{"formula": "triclinic Zr2TaNb5Se12", "sg": "No. 1", "xc": "PBEsol", "remark": "doubtful", "hole effective mass m_h* harmonically averaged over directions [mₑ]": 1.189}
{"formula": "rhombohedral Ga4AlPAs4", "sg": "No. 160", "xc": "PBEsol", "remark": "doubtful", "average ε_∞": 12.34, "orientationally averaged refractive index in the long-wavelength limit": 3.513}
{"formula": "monoclinic Ti4AsSbBi2", "sg": "No. 10", "xc": "r²SCAN", "average nearest-neighbor distance at the 6-coordinate Ti site [Å]": 2.792}
{"formula": "monoclinic Sr6SSe3Te2", "sg": "No. 12", "case": "on the lattice of Ba6SSe3Te2", "xc": "PBE0+SOC", "calculated smallest direct gap [eV]": 3.326}